DFT results

[r²SCAN+SOC] rhombohedral Hf3Zr3AuSn (R3, rhombohedral) (remark: doubtful: it includes the strain energy of another functional's geometry): energy of mixing ΔE_mix (reference states: Zr6AuSn and Hf6AuSn, both in space group Pm-3) = 4.003 meV atom⁻¹